Simulation summary

VTeSe (R3m) by r2SCAN+rVV10 → ρ 6.20 g/cc, decomposition energy ΔEd (compound minus competing phases) 127 meV per atom, atomisation energy per atom 4.00 eV/atom, N(EF) 0.14 per eV per atom
Ca16NiO32Si7 (P1) by r2SCAN → ρ 3.39 g/cc, atomisation energy per atom 6.05 eV/atom
MnNi2 (I41/amd) by r2SCAN → shear modulus of elasticity 85 GPa, E 220 GPa
Ca2O3Zn (Cmc21) by HSE06 → calculated Eg (direct) 4.20 eV